Calculated properties

MoMnRuIr<sub>5</sub> in Amm2 by r²SCAN => volume 14.1 Å³/atom
Al(OH)F<sub>2</sub> in I4<sub>1</sub>/amd by HSE06 => theoretical energy band gap 7.54 eV
MgCrN<sub>2</sub> in R-3m by PBEsol => volume 8.8 Å³/atom
Mg<sub>2</sub>Fe<sub>2</sub>Se<sub>5</sub> in C2/m by r²SCAN => E<sub>form</sub> -0.79 eV/atom
(110) Ir<sub>2</sub>WO<sub>6</sub> surface in P4<sub>2</sub>/mnm by r²SCAN => E<sub>surf</sub> 1.42 J/m^2
Mo<sub>4</sub>Fe<sub>3</sub>Si<sub>5</sub> in Amm2, spin polarisation off by r²SCAN => shear modulus μ 144 GPa, Young's modulus (Y) 367 GPa
BaYCuO<sub>3</sub> in Pbcm by r2SCAN+rVV10 => volume 17.6 Å³/atom
Nb2HgZn2Al2Si2 in Cmcm by r²SCAN => energy above the lowest-energy combination of other phases 71 meV/atom, D(E<sub>F</sub>) 0.23 per eV per atom
DyMn<sub>2</sub>Si<sub>2</sub> in I4/mmm by r²SCAN => volume 15.7 Å³/atom
K<sub>5</sub>In<sub>7</sub> in P4/mmm by r²SCAN (remark: the magnetic order is undecided) => maximum local magnetic moment 0.18 μB, net magnetization 0.02 T, absolute value of the spin polarization at E<sub>F</sub> 6 %
(101) Pd<sub>6</sub>Se surface in Pnma by r²SCAN => electron work function 4.89 eV
Co<sub>3</sub>Si<sub>4</sub>O<sub>10</sub>F<sub>2</sub> in P-1 by r2SCAN+U+rVV10 => density ρ 3.60 g/cc, energy above the lowest-energy combination of other phases -15 meV/atom
Fe4Be23B4 in R-3m by r²SCAN => volume 7.6 Å³/atom
Sb5B22N22H2Br7F2 in P1 by HSE06 => theoretical energy band gap 1.29 eV
GaRuO<sub>4</sub> in P2/c by r²SCAN => theoretical E<sub>g</sub>^dir 0.78 eV
Ta<sub>6</sub>ReCo<sub>6</sub> in R-3m by r²SCAN => bulk modulus 220 GPa
CuSc<sub>2</sub>O<sub>4</sub> in C2/c by r²SCAN => magnetic moment 0.00 μ_B/atom
CsSb in P2<sub>1</sub>2<sub>1</sub>2<sub>1</sub> by the RPA on formation and cohesion (on r2SCAN's orbitals) => RPA formation energy -0.58 eV/atom
V<sub>2</sub>CuSn in P4<sub>2</sub>/mmc by r²SCAN => magnetic moment 0.00 μ_B/atom
SrTiNb<sub>2</sub>N<sub>5</sub> in P2<sub>1</sub>/m by r²SCAN => volume 13.2 Å³/atom
ZrSnGe in P-1 by r²SCAN => density ρ 6.41 g/cc, energy above the lowest-energy combination of other phases 92 meV/atom, atomization energy per atom 4.77 eV/atom, D(E<sub>F</sub>) 0.29 per eV per atom
In<sub>9</sub>C<sub>20</sub>F<sub>18</sub> in P1 by r2SCAN+rVV10 => density ρ 4.22 g/cc, energy above the lowest-energy combination of other phases 31 meV/atom, atomization energy per atom 5.55 eV/atom, D(E<sub>F</sub>) 0.00 per eV per atom
(010) Cd<sub>3</sub>InCr<sub>8</sub>AsSe<sub>3</sub>S<sub>12</sub> surface in Pm by r²SCAN => E<sub>surf</sub> 0.90 J/m^2
W4MnSi2 in C2/c by r²SCAN => E<sub>form</sub> -0.15 eV/atom